DFT results

gas-phase dissociation GaMe(NiPr2)⁺ → Ga(NiPr2)⁺ + CH3; ωB97M-V//ωB97X-D3(BJ) (remark: not checked against measurements); dissociation energy at 0 K: 2.68 eV
dissociation of gaseous Si(SiH3)F3⁻ into SiF3 and SiH3⁻; ωB97M-V//ωB97X-D3(BJ) (remark: not checked against measurements; the ion is at best metastable); dissociation energy at 0 K: 2.13 eV
gas-phase dissociation TaCl(OEt)⁺ → TaCl + OEt⁺ (rearranged); ωB97M-V//ωB97X-D3(BJ) (remark: not checked against measurements; a ground state's spin is unsure); dissociation energy at 0 K: 4.43 eV
gas-phase dissociation SnMe2I⁺ → SnMeI + CH3⁺; ωB97M-V//ωB97X-D3(BJ) (remark: not checked against measurements); dissociation energy at 0 K: 4.34 eV
gas-phase reaction Ir(CO)(NO)⁻ → Ir(CO)⁻ + NO; ωB97M-V//ωB97X-D3(BJ) (remark: not checked against measurements; the double hybrid and the other functionals disagree; spin-contaminated); dissociation energy at 0 K: 2.68 eV
gas-phase dissociation TeH(NMe2)⁻ (in loosely held pieces) → TeH⁻ + NMe2; ωB97M-V//ωB97X-D3(BJ) (remark: not checked against measurements); dissociation energy at 0 K: 0.31 eV
gas-phase fragmentation of the HfFCl3⁻ anion to HfCl3⁻ and atomic fluorine; ωB97M-V//ωB97X-D3(BJ) (remark: not checked against measurements); dissociation energy at 0 K: 6.53 eV
gas-phase unimolecular decomposition of the SiCl3(NH2) cation to SiCl2(NH2) + Cl⁺; ωB97M-V//ωB97X-D3(BJ) (remark: not checked against measurements); dissociation energy at 0 K: 7.79 eV
Cl⁻ formation from gas-phase WSCl4⁻ by neutral loss of WSCl3; ωB97M-V//ωB97X-D3(BJ) (remark: not checked against measurements); dissociation energy at 0 K: 2.79 eV
gas-phase fragmentation of the NbOCl3⁻ anion to NbCl3⁻ and atomic oxygen; ωB97M-V//ωB97X-D3(BJ) (remark: not checked against measurements; unsure, as CCSD(T) disagrees); dissociation energy at 0 K: 7.46 eV
the gas-phase dissociation SnH2(NHMe2)⁺ → SnH(NHMe2) + H⁺; ωB97M-V//ωB97X-D3(BJ) (remark: not checked against measurements); dissociation energy at 0 K: 9.16 eV
dissociation of gas-phase OsI⁺ into Os⁺ and I; ωB97M-V//ωB97X-D3(BJ) (remark: not checked against measurements; includes a large, rough spin-orbit shift); dissociation energy at 0 K: 2.62 eV
the gas-phase dissociation 1-C4H8⁺ → CH3CH2CHCH⁺ (rearranged) + H, parent molecule: 1-butene; ωB97M-V//ωB97X-D3(BJ) (remark: not checked against measurements); dissociation energy at 0 K: 2.47 eV
gas-phase fragmentation of the HfF3⁻ anion to HfF2⁻ and atomic fluorine; ωB97M-V//ωB97X-D3(BJ) (remark: not checked against measurements); dissociation energy at 0 K: 7.02 eV
gas-phase dissociation SiEt(NMe2)2⁺ → SiEt(NMe2) + NMe2⁺; ωB97M-V//ωB97X-D3(BJ) (remark: not checked against measurements; a ground state's spin is unsure; the ion is taken intact, though it has a lower isomer); dissociation energy at 0 K: 5.97 eV
breakup of the free diatomic anion BiS⁻ into Bi⁻ and a neutral sulfur atom; ωB97M-V//ωB97X-D3(BJ) (remark: not checked against measurements); dissociation energy at 0 K: 3.77 eV